Relaxed structures from a DFT study of these cases:
- interstitial S in Ta (P42/mnm)
- a neutral Ta vacancy in Ta (P42/mnm); the lowest of the inequivalent Ta sites
- S trapped at a vacancy in Ta (P42/mnm); the lowest of the inequivalent Ta sites
- S migration by the interstitial mechanism in Ta (P42/mnm)

They can include metastable forms, forms that only their symmetry keeps from distorting, and reference structures, such as a clean host or a free molecule. Many lattices were held, and may come from another functional. Learned potentials proposed many of the starting structures, and made any amorphous part.

A supercell (1 S and 120 Ta atoms), relaxed in r2SCAN:
121
Lattice="10.2208 10.2208 0 -10.2208 10.2208 0 0 10.2208 10.6167" pbc="T T T"
Ta 0.68 7.548 0.04
Ta 2.674 9.539 0.038
Ta -2.66 10.907 0.039
Ta 7.551 10.919 0.049
Ta -0.685 12.882 0.041
Ta -0.697 2.669 0.05
Ta -7.54 9.536 0.062
Ta 0.021 10.201 0.056
Ta 0.684 17.763 0.064
Ta 0.002 20.441 0.069
Ta -3.64 13.861 1.058
Ta 3.232 6.987 1.31
Ta -1.845 8.349 1.347
Ta -8.39 12.073 1.34
Ta 1.873 12.066 1.347
Ta 6.954 13.49 1.306
Ta 3.258 17.181 1.312
Ta -1.854 18.614 1.34
S -2.199 12.42 2.008
Ta -2.448 5.792 2.601
Ta -4.43 7.792 2.599
Ta -5.872 12.683 2.585
Ta 4.429 12.67 2.598
Ta 2.427 14.649 2.6
Ta -7.818 14.654 2.607
Ta 5.104 15.338 2.595
Ta -5.197 15.417 2.644
Ta -2.463 16.093 2.585
Ta -4.435 18.037 2.606
Ta -0.367 3.79 2.702
Ta 0.345 6.397 2.712
Ta 1.187 9.034 2.748
Ta -6.415 9.883 2.7
Ta 3.823 9.877 2.711
Ta -3.762 10.563 2.744
Ta 6.431 10.586 2.701
Ta -0.345 13.984 2.747
Ta 0.337 16.637 2.702
Ta 1.074 19.368 2.726
Ta -1.07 21.511 2.723
Ta -0.761 10.978 2.922
Ta -1.856 8.325 4.014
Ta 1.896 12.075 4.014
Ta 6.964 13.48 3.962
Ta -3.338 13.56 3.96
Ta -6.972 17.192 3.995
Ta 3.248 17.191 3.963
Ta -1.851 18.598 3.987
Ta 1.844 22.29 3.987
Ta -5.433 11.548 5.232
Ta 4.773 11.534 5.244
Ta 4.032 14.264 5.225
Ta 1.298 14.96 5.239
Ta -1.327 15.653 5.233
Ta 8.908 15.669 5.247
Ta 6.179 16.408 5.225
Ta 5.483 19.144 5.237
Ta -6.174 14.253 5.253
Ta -8.905 14.962 5.277
Ta -4.031 16.394 5.252
Ta -4.74 19.127 5.276
Ta 2.679 19.76 5.349
Ta -2.661 21.126 5.348
Ta -0.682 23.101 5.35
Ta 0.704 7.517 5.388
Ta 2.706 9.517 5.386
Ta -2.627 10.892 5.41
Ta -0.67 12.847 5.412
Ta 0.68 17.763 5.351
Ta 0.007 20.434 5.364
Ta 0.047 10.174 5.493
Ta -3.251 13.474 6.619
Ta 6.962 13.482 6.585
Ta -6.954 17.171 6.642
Ta 3.259 17.18 6.602
Ta -1.853 18.586 6.648
Ta 1.857 22.292 6.647
Ta -1.855 8.353 6.67
Ta 1.869 12.076 6.669
Ta 4.416 12.666 7.88
Ta 2.436 14.656 7.894
Ta -5.104 15.325 7.923
Ta 5.102 15.34 7.879
Ta -2.438 16.018 7.908
Ta 7.777 16.028 7.882
Ta -4.425 17.992 7.926
Ta 5.784 18.005 7.893
Ta 4.423 22.881 7.907
Ta 2.448 24.865 7.927
Ta -0.354 14.02 8.02
Ta 0.347 16.647 8.003
Ta 1.074 19.369 8.034
Ta -6.416 20.092 8.035
Ta 3.794 20.095 8
Ta -3.791 20.784 7.993
Ta 6.422 20.796 8.018
Ta -1.065 21.506 8.029
Ta -0.344 24.234 7.994
Ta 0.351 26.858 8.037
Ta 1.09 9.132 8.083
Ta -1.071 11.29 8.074
Ta -3.216 23.662 9.172
Ta 1.844 12.068 9.3
Ta -3.263 13.484 9.284
Ta -6.959 17.178 9.299
Ta 3.242 17.198 9.265
Ta -1.86 18.595 9.292
Ta 8.372 18.599 9.3
Ta 1.848 22.3 9.292
Ta 3.952 14.297 10.518
Ta 6.146 16.489 10.519
Ta -5.483 21.791 10.542
Ta 4.026 24.482 10.549
Ta -1.349 25.925 10.543
Ta 1.286 14.984 10.553
Ta -1.323 15.689 10.562
Ta -4.038 16.415 10.55
Ta -4.725 19.161 10.568
Ta 5.458 19.155 10.552
Ta 4.753 21.764 10.56
Ta 1.282 25.169 10.57

A supercell (1 S and 120 Ta atoms), relaxed in r2SCAN:
121
Lattice="10.2208 10.2208 0 -10.2208 10.2208 0 0 10.2208 10.6167" pbc="T T T"
Ta 0.68 7.551 0.027
Ta 2.657 9.522 0.034
Ta -0.007 10.218 0.038
Ta -2.664 10.905 0.03
Ta -0.682 12.886 0.043
Ta -0.673 2.655 0.081
Ta -7.541 9.525 0.06
Ta 7.556 10.895 0.074
Ta 0.699 17.764 0.051
Ta 0.014 20.43 0.072
Ta 3.244 6.949 1.287
Ta -1.851 8.369 1.329
Ta 1.838 12.07 1.34
Ta -3.256 13.491 1.314
Ta 6.958 13.497 1.34
Ta 3.262 17.181 1.315
Ta -1.834 18.605 1.33
Ta -8.353 12.072 1.36
Ta -5.105 15.371 2.547
Ta -4.448 18.074 2.514
Ta -2.442 5.802 2.609
Ta -4.427 7.794 2.6
Ta -5.774 12.688 2.639
Ta 4.408 12.703 2.612
Ta -7.756 14.654 2.631
Ta 2.407 14.656 2.612
Ta 5.096 15.352 2.604
Ta -2.475 16.06 2.559
Ta -0.334 3.803 2.711
Ta 0.364 6.422 2.685
Ta 1.069 9.15 2.695
Ta -6.428 9.888 2.71
Ta 3.775 9.923 2.678
Ta -3.805 10.596 2.678
Ta 6.415 10.629 2.703
Ta -1.079 11.299 2.695
Ta -0.399 14.031 2.707
Ta 0.317 16.653 2.72
Ta 1.076 19.374 2.728
Ta -1.061 21.528 2.728
Ta -6.982 17.236 3.95
Ta -1.838 8.332 3.968
Ta 1.856 12.082 3.983
Ta -3.196 13.349 3.996
Ta 6.961 13.512 3.984
Ta 3.23 17.188 3.976
Ta -1.854 18.646 3.964
Ta 1.872 22.301 3.999
Ta -4.119 16.813 5.046
Ta -6.187 14.27 5.225
Ta 4.02 14.288 5.249
Ta -1.353 15.694 5.225
Ta 6.183 16.388 5.241
Ta -4.782 19.295 5.245
Ta 0.698 7.548 5.34
Ta 2.661 9.558 5.34
Ta 0.021 10.19 5.349
Ta -2.636 10.753 5.312
Ta -5.448 11.487 5.281
Ta 4.746 11.602 5.266
Ta -8.886 14.986 5.277
Ta 1.292 14.993 5.272
Ta 8.918 15.684 5.258
Ta 5.431 19.081 5.266
Ta -2.655 21.183 5.348
Ta -0.596 12.836 5.357
Ta 0.658 17.77 5.359
Ta 2.657 19.747 5.356
Ta 0.003 20.457 5.358
Ta -0.676 23.128 5.359
S -3.775 14.805 5.938
Ta -1.829 8.3 6.646
Ta 6.96 13.496 6.625
Ta -6.975 17.218 6.622
Ta 3.237 17.166 6.617
Ta -1.881 18.621 6.635
Ta 1.874 12.06 6.664
Ta 1.862 22.294 6.654
Ta -2.948 12.953 6.886
Ta 4.425 12.668 7.938
Ta 2.423 14.638 7.927
Ta -5.105 15.317 7.946
Ta 5.102 15.32 7.915
Ta -2.449 15.994 7.894
Ta 7.793 15.987 7.915
Ta -4.443 18.014 7.895
Ta 5.798 17.953 7.902
Ta 2.485 24.854 7.917
Ta 1.095 9.12 8.036
Ta -0.334 13.965 8.04
Ta 0.304 16.628 8.005
Ta 1.056 19.356 8.015
Ta -6.422 20.099 8.018
Ta 3.785 20.065 8.006
Ta 6.441 20.666 8.048
Ta -3.797 20.804 8.007
Ta -1.068 21.512 8.021
Ta 4.445 22.829 7.954
Ta -0.322 24.228 8.013
Ta 0.38 26.844 8.004
Ta -1.008 11.193 8.065
Ta 1.868 12.065 9.314
Ta -6.963 17.175 9.289
Ta 3.237 17.171 9.271
Ta -1.865 18.567 9.284
Ta 8.382 18.555 9.294
Ta 1.863 22.285 9.294
Ta -3.251 23.69 9.287
Ta -3.276 13.485 9.391
Ta -4.037 16.412 10.546
Ta 6.185 16.394 10.524
Ta 5.458 19.127 10.524
Ta 4.033 14.26 10.563
Ta 1.308 14.968 10.587
Ta -1.312 15.692 10.576
Ta -4.75 19.131 10.555
Ta 4.73 21.745 10.601
Ta -5.461 21.757 10.595
Ta 4.026 24.482 10.576
Ta 1.313 25.194 10.562
Ta -1.305 25.903 10.566

A supercell (1 S and 120 Ta atoms), relaxed in r2SCAN:
121
Lattice="10.2208 10.2208 0 -10.2208 10.2208 0 0 10.2208 10.6167" pbc="T T T"
Ta 1.308 4.75 0.022
Ta -1.318 5.449 0.048
Ta -2.674 10.914 0.002
Ta 7.537 10.904 0.003
Ta -6.191 14.265 0.031
Ta 4.015 14.287 0.04
Ta 1.29 14.995 0.013
Ta -1.328 15.701 0.028
Ta -4.043 16.407 0.026
Ta -4.042 6.167 0.092
Ta -4.768 8.916 0.117
Ta -5.474 11.542 0.051
Ta 3.212 6.959 1.303
Ta -1.866 8.366 1.345
Ta -8.38 12.077 1.325
Ta 1.783 12.192 1.266
Ta 6.953 13.45 1.342
Ta -3.277 13.487 1.331
Ta 3.245 17.201 1.344
Ta -1.862 18.589 1.327
Ta 3.542 10.139 2.223
Ta -0.36 3.795 2.614
Ta 0.35 6.422 2.633
Ta 0.961 9.162 2.59
Ta -6.428 9.875 2.624
Ta -3.808 10.584 2.64
Ta 6.37 10.6 2.639
Ta -1.094 11.307 2.607
Ta -0.371 14.035 2.62
Ta 0.331 16.661 2.623
Ta -4.383 17.979 2.584
Ta 1.059 19.371 2.609
Ta -1.1 21.512 2.619
Ta -2.447 5.779 2.699
Ta -4.423 7.773 2.714
Ta -5.803 12.679 2.686
Ta 4.372 12.721 2.657
Ta -7.779 14.644 2.674
Ta 2.422 14.691 2.679
Ta -5.103 15.345 2.687
Ta 5.108 15.337 2.7
Ta -2.437 16.006 2.698
Ta 1.814 12.106 3.949
Ta -1.854 8.364 3.979
S 4.469 9.093 3.97
Ta 6.94 13.445 3.993
Ta -3.263 13.477 3.995
Ta -6.989 17.148 3.995
Ta 3.271 17.184 3.997
Ta -1.812 18.583 3.993
Ta 1.853 22.301 3.959
Ta 0.689 7.587 5.278
Ta -0.018 10.236 5.274
Ta -2.671 10.902 5.281
Ta -5.458 11.54 5.321
Ta 4.803 11.508 5.332
Ta -0.694 12.885 5.283
Ta 4.044 14.236 5.345
Ta -6.169 14.269 5.34
Ta -8.902 15 5.327
Ta 1.316 14.952 5.344
Ta 8.918 15.704 5.338
Ta 0.719 17.76 5.272
Ta 5.47 19.13 5.341
Ta 2.677 19.755 5.251
Ta 0.032 20.454 5.27
Ta -2.598 21.126 5.308
Ta -0.677 23.134 5.269
Ta 2.632 9.568 5.389
Ta -1.289 15.68 5.361
Ta -3.975 16.331 5.387
Ta 6.188 16.393 5.359
Ta -4.415 19.07 5.748
Ta -1.847 8.366 6.639
Ta 1.853 12.069 6.635
Ta -3.249 13.471 6.642
Ta 6.947 13.464 6.633
Ta 3.275 17.164 6.626
Ta 1.865 22.312 6.607
Ta -6.943 17.168 6.669
Ta -1.717 18.595 6.695
Ta 1.074 9.155 7.936
Ta -1.077 11.291 7.937
Ta -0.345 14.004 7.942
Ta 0.385 16.62 7.937
Ta 1.079 19.359 7.88
Ta 3.808 20.095 7.851
Ta 6.426 20.799 7.924
Ta -1.045 21.521 7.915
Ta -0.347 24.247 7.925
Ta 0.366 26.867 7.922
Ta 4.43 12.646 7.969
Ta 2.454 14.624 7.985
Ta -5.1 15.315 8.009
Ta 5.118 15.319 7.989
Ta -2.417 15.992 8.016
Ta 7.786 16.01 7.985
Ta 5.803 17.992 7.979
Ta -6.388 20.064 8.003
Ta -3.758 20.802 8.011
Ta 4.427 22.892 7.96
Ta 2.447 24.872 7.978
Ta -4.403 17.949 8.197
Ta 1.826 22.311 9.235
Ta 1.85 12.06 9.28
Ta -3.254 13.466 9.306
Ta 3.262 17.134 9.284
Ta -6.987 17.173 9.321
Ta -1.837 18.582 9.321
Ta 8.357 18.591 9.283
Ta -3.278 23.702 9.302
Ta 2.627 19.733 10.387
Ta -0.014 10.22 10.591
Ta -0.692 12.879 10.593
Ta 0.665 17.765 10.591
Ta 5.434 19.147 10.585
Ta -7.566 19.761 10.607
Ta -0.017 20.453 10.572
Ta 4.736 21.791 10.567
Ta -0.72 23.128 10.57
Ta 0.674 28.003 10.587

A supercell (1 S and 120 Ta atoms), relaxed in r2SCAN:
121
Lattice="10.2208 10.2208 0 -10.2208 10.2208 0 0 10.2208 10.6167" pbc="T T T"
Ta 1.308 4.759 0.024
Ta -4.05 6.169 0.013
Ta 0.699 7.565 0.03
Ta 5.461 8.915 0.021
Ta 2.666 9.544 0.009
Ta 0 10.228 0.014
Ta 4.744 11.536 0
Ta 4.021 14.258 -0.001
Ta 1.298 14.97 0.021
Ta 0.681 17.768 0.005
Ta -1.308 5.47 0.061
Ta 3.261 6.96 1.331
Ta -1.849 8.35 1.34
Ta -8.452 12.066 1.315
Ta 1.829 12.077 1.344
Ta -3.338 13.429 1.254
Ta 6.945 13.468 1.319
Ta 3.238 17.161 1.321
Ta -1.858 18.601 1.333
Ta -4.426 7.734 2.646
Ta -6.46 9.8 2.634
Ta -3.843 10.464 2.612
Ta -1.103 11.256 2.636
Ta -5.967 12.597 2.568
Ta -0.379 14.003 2.643
Ta -5.145 15.288 2.615
Ta -2.464 16.042 2.588
Ta 1.052 19.372 2.625
Ta -1.095 21.512 2.639
Ta -0.378 3.795 2.651
Ta -2.455 5.772 2.671
Ta 0.345 6.419 2.669
Ta 1.062 9.147 2.652
Ta 3.799 9.853 2.656
Ta 6.417 10.557 2.651
Ta 4.412 12.653 2.654
Ta 2.421 14.635 2.68
Ta -7.809 14.656 2.661
Ta 5.096 15.313 2.651
Ta 0.365 16.654 2.674
Ta -4.419 17.973 2.671
Ta -3.599 13.03 3.844
Ta -1.842 8.324 3.982
Ta 1.846 12.067 3.99
Ta 6.939 13.472 3.984
Ta -6.944 17.169 3.989
Ta 3.289 17.171 3.993
Ta -1.812 18.637 3.99
Ta 1.793 22.308 3.968
S -2.139 14.597 4.45
Ta 0.708 7.547 5.312
Ta 2.673 9.527 5.306
Ta 0.009 10.211 5.301
Ta -2.643 10.823 5.301
Ta -5.507 11.486 5.308
Ta 4.747 11.523 5.299
Ta -0.644 12.888 5.338
Ta -6.209 14.232 5.287
Ta 4.053 14.258 5.313
Ta -8.91 14.971 5.322
Ta 8.911 15.69 5.317
Ta -4.024 16.389 5.322
Ta 6.185 16.397 5.31
Ta 0.804 17.914 5.308
Ta -4.734 19.117 5.31
Ta 5.477 19.102 5.299
Ta 2.699 19.801 5.313
Ta 0.009 20.5 5.313
Ta -2.675 21.148 5.3
Ta -0.707 23.129 5.308
Ta 1.386 15.032 5.384
Ta -1.058 16.077 5.703
Ta -1.83 8.35 6.642
Ta 1.865 12.076 6.643
Ta -3.264 13.479 6.59
Ta 6.959 13.491 6.622
Ta -6.944 17.176 6.625
Ta 3.306 17.193 6.649
Ta 1.852 22.333 6.643
Ta -1.822 18.689 6.683
Ta -1.063 11.31 7.941
Ta 4.428 12.663 7.938
Ta -5.103 15.326 7.944
Ta -4.423 17.99 7.947
Ta 1.076 9.146 7.96
Ta -0.326 14.058 7.998
Ta 2.47 14.654 7.997
Ta 5.125 15.338 7.962
Ta 7.778 16.019 7.962
Ta 5.814 18.023 7.971
Ta 1.094 19.436 7.971
Ta -6.421 20.076 7.957
Ta 3.808 20.115 7.984
Ta -3.802 20.795 7.953
Ta 6.421 20.838 7.956
Ta -1.076 21.537 7.969
Ta 4.429 22.906 7.956
Ta -0.347 24.246 7.964
Ta 2.446 24.882 7.968
Ta 0.352 26.866 7.963
Ta -2.439 16.031 8.079
Ta 0.41 16.708 8.05
Ta 1.841 12.074 9.276
Ta -3.263 13.472 9.281
Ta -6.967 17.188 9.29
Ta 3.289 17.19 9.312
Ta -1.857 18.603 9.316
Ta 8.372 18.589 9.287
Ta 1.858 22.311 9.296
Ta -3.262 23.696 9.273
Ta -0.709 12.89 10.604
Ta 4.028 14.258 10.588
Ta 6.169 16.411 10.601
Ta -4.773 19.109 10.602
Ta -7.573 19.754 10.599
Ta 10.202 20.437 10.595
Ta -2.671 21.113 10.6
Ta 7.542 21.128 10.608
Ta -5.474 21.73 10.552
Ta -0.7 23.104 10.615
Ta -1.325 25.906 10.606

A supercell (1 S and 119 Ta atoms), relaxed in r2SCAN:
120
Lattice="10.2208 10.2208 0 -10.2208 10.2208 0 0 10.2208 10.6167" pbc="T T T"
Ta 1.299 4.725 0.004
Ta -1.32 5.391 0
Ta -4.044 6.176 0.002
Ta 0.683 7.539 -0.001
Ta -4.828 8.9 0
Ta 5.494 8.922 0.005
Ta 0 10.221 -0.001
Ta -5.494 11.52 0.005
Ta 4.828 11.542 0
Ta -0.683 12.904 0
Ta -6.186 14.256 0.003
Ta 4.044 14.266 0.002
Ta 1.321 15.051 0
Ta -1.298 15.716 0.004
Ta -4.035 16.408 0.003
S 0 20.441 0.702
Ta 3.256 6.964 1.324
Ta -1.862 8.362 1.323
Ta -8.305 12.133 1.317
Ta 1.862 12.08 1.323
Ta 7.03 13.415 1.325
Ta -3.256 13.479 1.323
Ta 3.192 17.247 1.325
Ta -1.916 18.529 1.316
Ta -0.365 3.778 2.63
Ta -2.451 5.788 2.642
Ta 0.341 6.412 2.648
Ta -4.434 7.77 2.644
Ta 1.076 9.146 2.631
Ta -6.443 9.856 2.63
Ta 3.809 9.881 2.647
Ta -3.809 10.561 2.647
Ta 6.444 10.586 2.63
Ta -1.076 11.296 2.631
Ta 4.434 12.672 2.644
Ta -0.341 14.031 2.648
Ta 2.451 14.654 2.642
Ta 5.111 15.331 2.646
Ta 0.366 16.664 2.631
Ta -5.791 12.662 2.662
Ta -7.78 14.65 2.661
Ta -5.11 15.332 2.656
Ta -2.44 16.013 2.661
Ta -4.429 18.002 2.662
Ta 1.08 19.363 2.759
Ta -1.079 21.521 2.759
Ta -1.853 8.369 3.96
Ta 1.853 12.073 3.96
Ta -3.255 13.478 3.983
Ta 6.972 13.472 3.986
Ta -6.965 17.185 3.983
Ta 3.249 17.191 3.986
Ta -1.861 18.58 3.989
Ta 1.862 22.304 3.989
Ta 0.683 7.555 5.285
Ta 2.668 9.539 5.286
Ta 0 10.221 5.261
Ta -2.667 10.903 5.286
Ta -5.464 11.533 5.326
Ta 4.758 11.534 5.293
Ta -0.682 12.887 5.285
Ta -6.184 14.259 5.317
Ta 4.036 14.258 5.297
Ta -8.908 14.98 5.325
Ta 1.312 14.98 5.292
Ta -1.313 15.683 5.325
Ta 8.909 15.684 5.292
Ta -4.036 16.404 5.317
Ta 6.186 16.405 5.297
Ta 0.682 17.777 5.33
Ta -4.757 19.131 5.326
Ta 5.463 19.129 5.293
Ta 2.666 19.76 5.329
Ta -2.665 21.123 5.329
Ta -0.681 23.108 5.33
Ta 0 20.442 5.353
Ta -1.849 8.373 6.632
Ta 1.849 12.07 6.632
Ta -3.247 13.469 6.633
Ta 6.967 13.475 6.636
Ta -6.974 17.195 6.633
Ta 3.254 17.188 6.636
Ta -1.852 18.591 6.659
Ta 1.852 22.293 6.659
Ta 1.086 9.136 7.839
Ta -1.086 11.306 7.839
Ta 4.436 12.666 7.96
Ta -0.365 14.002 7.983
Ta 2.443 14.657 7.958
Ta -5.11 15.332 7.976
Ta 5.111 15.332 7.959
Ta -2.453 16.011 7.975
Ta 7.778 16.006 7.958
Ta 0.34 16.633 7.976
Ta -4.432 17.989 7.975
Ta 5.785 17.998 7.959
Ta 1.076 19.367 7.981
Ta -6.44 20.078 7.983
Ta 3.809 20.103 7.974
Ta -3.808 20.782 7.974
Ta 6.44 20.806 7.983
Ta -1.076 21.517 7.981
Ta 4.433 22.895 7.975
Ta -0.339 24.251 7.976
Ta 2.453 24.874 7.975
Ta 0.366 26.881 7.983
Ta 1.949 12.168 9.265
Ta -3.207 13.431 9.293
Ta -7.013 17.233 9.293
Ta 3.258 17.182 9.3
Ta 8.273 18.495 9.265
Ta -1.861 18.584 9.295
Ta 1.861 22.3 9.295
Ta -3.258 23.702 9.3
Ta -0.62 12.753 10.585
Ta -7.687 19.819 10.585
Ta 2.683 19.757 10.615
Ta -2.683 21.126 10.614
Ta 7.687 21.064 10.585
Ta 0.621 28.13 10.586

A supercell (1 S and 119 Ta atoms), relaxed in r2SCAN:
120
Lattice="10.2208 10.2208 0 -10.2208 10.2208 0 0 10.2208 10.6167" pbc="T T T"
Ta 4.017 4.042 0.011
Ta 1.275 4.676 0.024
Ta -1.323 5.358 0.025
Ta -4.024 6.177 0.01
Ta 6.186 6.188 0.002
Ta -5.476 11.531 0.004
Ta 4.791 11.531 0.01
Ta -0.682 12.879 0.003
Ta 4.054 14.26 0.009
Ta 1.314 14.991 0.008
Ta -1.31 15.701 0.006
S -0.672 2.673 0.538
Ta 3.26 6.953 1.318
Ta -1.861 8.354 1.32
Ta -8.339 12.105 1.319
Ta 1.861 12.056 1.326
Ta -3.248 13.487 1.324
Ta 6.949 13.516 1.313
Ta 3.239 17.193 1.324
Ta -1.843 18.683 1.318
Ta 1.083 9.14 2.63
Ta -6.443 9.896 2.634
Ta 3.817 9.865 2.636
Ta -3.807 10.582 2.638
Ta 6.449 10.585 2.606
Ta -1.071 11.288 2.626
Ta 0.357 16.655 2.643
Ta 1.044 19.4 2.624
Ta -0.358 3.815 2.747
Ta -2.447 5.813 2.658
Ta 0.348 6.417 2.66
Ta -4.439 7.792 2.656
Ta -5.79 12.685 2.654
Ta 4.439 12.665 2.655
Ta -0.35 14.022 2.651
Ta 2.445 14.64 2.656
Ta -7.778 14.661 2.664
Ta -5.098 15.341 2.652
Ta 5.107 15.341 2.658
Ta -2.427 16.042 2.656
Ta -4.415 18.005 2.652
Ta -1.074 21.517 2.705
Ta -1.849 8.373 3.962
Ta 1.861 12.065 3.968
Ta -3.251 13.489 3.983
Ta 6.972 13.495 3.986
Ta -6.955 17.184 3.986
Ta 3.248 17.18 3.985
Ta -1.849 18.608 3.969
Ta 1.859 22.3 3.974
Ta 0.689 7.54 5.306
Ta 2.674 9.523 5.294
Ta 0.006 10.213 5.263
Ta -2.668 10.911 5.269
Ta -5.473 11.53 5.309
Ta 4.752 11.529 5.315
Ta -0.68 12.886 5.302
Ta -6.178 14.256 5.311
Ta 4.038 14.254 5.316
Ta -8.912 14.965 5.325
Ta 1.308 14.966 5.319
Ta -1.313 15.673 5.324
Ta 8.906 15.673 5.32
Ta -4.028 16.405 5.315
Ta 6.182 16.405 5.315
Ta 0.681 17.764 5.307
Ta -4.748 19.129 5.308
Ta 5.459 19.13 5.321
Ta 2.662 19.749 5.298
Ta -0.002 20.437 5.311
Ta -2.67 21.131 5.303
Ta -0.687 23.1 5.35
Ta -1.861 8.379 6.624
Ta 1.87 12.041 6.639
Ta -3.275 13.465 6.633
Ta 6.965 13.485 6.64
Ta -6.962 17.183 6.634
Ta 3.244 17.172 6.633
Ta -1.845 18.581 6.643
Ta 1.85 22.276 6.648
Ta -1.089 11.225 7.806
Ta 1.065 9.147 7.951
Ta 4.439 12.678 7.971
Ta -0.383 13.936 8.034
Ta 2.42 14.627 7.981
Ta -5.119 15.34 7.968
Ta 5.109 15.335 7.973
Ta -2.439 15.996 7.988
Ta 7.783 16.034 7.972
Ta 0.336 16.578 7.952
Ta -4.422 18.001 7.969
Ta 5.791 17.99 7.964
Ta 1.068 19.334 7.951
Ta -6.424 20.097 7.966
Ta 3.799 20.069 7.955
Ta -3.796 20.792 7.956
Ta 6.421 20.786 7.958
Ta -1.072 21.502 7.971
Ta 4.416 22.877 7.972
Ta -0.354 24.241 7.984
Ta 2.44 24.86 7.974
Ta 0.355 26.867 7.972
Ta 1.944 12.065 9.271
Ta -3.35 13.522 9.282
Ta -6.975 17.193 9.294
Ta 3.246 17.155 9.296
Ta -1.857 18.558 9.288
Ta 8.372 18.656 9.269
Ta 1.851 22.277 9.29
Ta -3.254 23.708 9.301
Ta -0.003 10.343 10.538
Ta 0.674 17.714 10.604
Ta -4.779 19.124 10.616
Ta 5.509 19.152 10.615
Ta 2.677 19.733 10.603
Ta -7.595 19.758 10.611
Ta 0.002 20.413 10.605
Ta -2.669 21.12 10.61
Ta 7.619 21.234 10.557
Ta 0.655 28.035 10.61
